Calculated properties

Ti4CO (P2/m) by r2SCAN -> lowest ω_opt(Γ) (< 0 if imaginary) 171.9 cm-1
MgAg2SiSe4 (I-42m), -3% uniaxial strain along [001] by HSE06 -> lowest ω_opt(Γ) (< 0 if imaginary) 42.07 cm-1
HgMgTe2 (P-4m2) by B3LYP+SOC -> lowest ω_opt(Γ) (< 0 if imaginary) 36.61 cm-1
BiGaCd2O6 (R3), on the lattice of Cd2AlBiO6 by r2SCAN -> lowest ω_opt(Γ) (< 0 if imaginary) 96.09 cm-1
HfPd3Au2 (Cmmm) by HSE06 -> lowest ω_opt(Γ) (< 0 if imaginary) 83.46 cm-1
Y2AgSi (Amm2) by HSE03 -> lowest ω_opt(Γ) (< 0 if imaginary) 108.6 cm-1
AgYSrSe3 (Cmcm) by PBEsol -> lowest ω_opt(Γ) (< 0 if imaginary) 40.11 cm-1
neon (Ne) (Pm-3n) by rVV10 (remark: doubtful: the pseudopotential, basis or grid may have caused an error) -> lowest ω_opt(Γ) (< 0 if imaginary) -85.05 cm-1